Calculated properties

With HSE06+SOC, we obtain for Cs<sub>2</sub>PuBr<sub>5</sub>Cl [Cm] a calculated band gap of 2.3 eV.
Calculations on NbFeCoSi [F-43m] with BEEF-vdW yield a mean atomic volume of 13 Å^3/atom.
Calculations on Ru<sub>2</sub>CuAl [Pmmm] with hybrid DFT (HSE06) yield a formation energy of -0.1 eV/atom.
Calculations on MgYPdRh [F-43m] with OFR2 yield a mean atomic volume of 18 Å^3/atom.